First-principles data

When the Cu-O pair (Cu on Mo's site and interstitial O) in Mo (space group Im-3m) (108-site supercell, 2.66 Å apart, sharing no host neighbours, O beside 5 Mo) is calculated with PBEsol on rescaled r2SCAN geometries (remark: not checked against measurements; the interaction reaches far, so further shells and periodic images may matter), the Eb (positive if bound) is 0.501 eV.

We ran DFT (r2SCAN) on the recoil ejection of O from the surface of Si0.5Ge0.5(100) (2×1), H-capped on every dimer atom, with 6.5 nm⁻² of extra O added (O bonded to 2 Si atoms of the slab and 1.21 Å lower than the highest atom, initial velocity along the outward normal, 1.22 nm² supercell, T = 0 K) (remark: not checked against measurements) and found that its unrelaxed binding energy of O (cost of removal as a neutral atom, all atoms fixed) is 9.05 eV.

We ran rev-vdW-DF2 on SiH3CH3(ads) → SiH2CH3(ads) + H(ads) on iPr-amd-precovered (1.3 nm⁻²) Co/Si-terminated CoSi(100) (1.56 nm² cell, iPr-amd: N,N'-diisopropylacetamidinate) and found that its Si-H bond length in the transition state (breaking bond) is 2.47 angstrom, its magnitude of the imaginary frequency at the transition state in the rigid-slab approximation is 455 1/cm, its net Bader charge on the adsorbate in the activated complex is -0.27 e and its ZPE(TS) − ZPE(reactant state) is -0.06 eV.

We ran hybrid DFT (HSE06) on HfO2 in the tetragonal P42/nmc phase with 6.25% magnesium and 6.25% molybdenum substitution on the cation sublattice (cell and ions relaxed to zero stress, single Hf28Mg2Mo2O64 SQS cell) (remark: the same calculation in r2SCAN+rVV10 missed its lab check; the tetragonal cell is distorted, and is tetragonal only on average) and found that its direction-averaged clamped-strain static permittivity is 33.8, its lowest eigenvalue of the clamped static dielectric tensor is 21.0, its intermediate principal static dielectric constant (strain-clamped) is 31.7 and its largest principal static relative permittivity ε^S is 48.6.

We ran RPBE//rev-vdW-DF2 on the reaction SiI2N(CH3)2* → N(CH3)2* + SiI2* on Si-terminated ZrSi2(021) (axes c < a < b) (remark: the barrier may be too low, as DFT didn't follow the whole path) and found that its transition-state energy relative to the adsorbed reactant is 0.35 eV.

We ran DFT (r2SCAN) on Au diffusion along the coincidence interface of Rh(111) with O-terminated α-quartz SiO2(0001) (lattices matched 13:4 by surface cells, in-plane rotation 13.9°, SiO2 lattice strained to fit by -1.5% and -1.5%) (remark: this method missed its lab check; an idealized interface) and found that its total activation energy for diffusion along [-101] is 2.82 eV, its total activation energy for diffusion along [1-21] is 2.82 eV, its minimum activation energy over directions, referenced to bulk diffusion is -0.62 eV and its minimum Qgb plus segregation energy, relative to lattice diffusion is -1.48 eV.

We ran DFT (r2SCAN) on an ordered alloy with lithium at a site fraction x = 1/16 on the tungsten sublattice of W (space group Im-3m) (charge-neutral W15Li cell with Pm-3m symmetry) and found that its average lattice parameter a referred to the host unit cell is 3.154 angstrom.

We ran r2SCAN on HSE06 geometries on Al on Hf's site next to Si on Hf's site in monoclinic HfO2 (space group P21/c) (charge 0, spin 1/2, about C1 symmetry, nucleus: Hf with 7 O at 2.05 to 2.20 Å, 2.2 Å from the atom with the most spin) (remark: a lower, rearranged state exists; the isotropic part lacks core polarization) and found that its ¹⁷⁷Hf isotropic hyperfine parameter a_iso is -17.2 MHz and its dipolar ¹⁷⁷Hf hyperfine coupling constant T (A∥ = a_iso + 2T) is -0.91 MHz.

When the aqueous HO2⁻ etch step that breaks the Si-N bond of the SiCN model cluster Si(CH3)3-NHSiH3 but not the etchant's O-O bond (direct mechanism with no adduct intermediate, 3 additional explicit waters, etchant concentration 1 mol/L) is calculated with ωB97M-V/C-PCM//B3LYP-D4 (remark: this method missed its lab check; ωB97M-V's Si-N barriers are far below those from measured etch rates), the overall free-energy barrier ΔG‡ (25 °C, largest climb from the reactants or any earlier minimum) is 84.3 kJ mol⁻¹ and the log10 of the per-bond transition state theory rate in s⁻¹ at 25 °C in 1 M etchant is -2.0.

When the Zr–O complex (Zr_Y–O_i) in bixbyite Y2O3 (charge 0, spin 1/2, on the Y site with 6 O at a mean 2.28 Å, about C1 symmetry, nucleus: O with 1 Zr at 2.15 Å and 3 Y at 2.22 to 2.34 Å, 2.51 Å from the atom with the most spin) is calculated with hybrid DFT (HSE06) (remark: this charge is never the stable one), the ¹⁷O A_iso is -3.77 MHz, the anisotropic ¹⁷O hyperfine coupling constant b (A∥ = a + 2b) is -3.46 MHz, the ¹⁷O quadrupole coupling constant is -1.77 MHz, the EFG asymmetry (Vxx − Vyy)/Vzz is 0.89, the net spin within the atom's Voronoi cell is 0.017 electrons and the s-projected spin magnetization within the atom's PAW sphere is 0.001 electrons.

We ran DFT (r2SCAN) on an O atom (bonded to 3 In and 1 Ga; 3.96 Å from the defect) at interstitial H (charge +1; as a hydroxyl; nearest metals Zn at 2.3 Å, Ga at 2.4 Å, In at 2.6 Å, Ga at 3.0 Å and In at 3.0 Å) in amorphous mixed oxide of indium, gallium and zinc in the atomic proportions 3:2:1 (remark: not checked against measurements; a learned potential made the glass; without the cell's charged background, about 0.2 eV higher per unit of positive charge; with the core hole its sign may differ) and found that its initial-state ΔBE(O 1s) vs. the O mean in the defect-free film is 0.02 eV and its initial-state contribution to the O 1s binding energy shift, referenced to the same atom with no defect present is -0.06 eV.

We ran LAK on r2SCAN geometries on an In atom (bonded to 6 O; 3.37 Å from the defect) at an O vacancy with one H 3.3 Å away (charge -1; as H on metal; the missing O was bonded to 3 In and 1 Zn; the metals nearest to the vacant site are In at 1.8 Å, In at 1.9 Å, In at 2.0 Å, In at 3.4 Å and In at 3.5 Å) in amorphous In-Zn oxide (In:Zn = 2:1) (remark: such values missed their lab check, which had only other elements; a learned potential made the glass; metals trap two of the electrons, and in HSE06 such forms are almost never as stable as charge +1) and found that its ¹¹⁵In NMR quadrupolar coupling parameter C_Q is -190 MHz.